DFT results

According to DD-RSH-CAM, Ga3N2P [Cm] has a calculated largest Eg near the Fermi energy of 1.165 eV and a calculated HOMO-LUMO gap of 1.165 eV.
At the vdW-DF2 level, Au replacing Pb in PbTi3O7 (lead titanium oxide) [P2_1/m] (on 1 of 4 sublattice sites) shows a calculated largest Eg near the Fermi energy of 0.794 eV and a calculated HOMO-LUMO gap of 0.058 eV.
At the HSE06+D3(BJ) level, a neutral H vacancy (site 4 of 4) in AgCN4H4 [P-1] (40-atom supercell) shows a calculated largest Eg near the Fermi energy of 2.869 eV, a calculated HOMO-LUMO gap of 2.869 eV and a total spin moment ms of the cell of 1 μ_B.
According to MS0, Pb replacing Zn in stannite CZGS [I-42m] (on 1 of 4 sublattice sites) has a calculated largest Eg near the Fermi energy of 0.380 eV and a calculated HOMO-LUMO gap of 0.380 eV. When undoped Cu2ZnGeS4 (stannite, I-42m) is measured, the band gap is 2.25 eV (300 K, direct).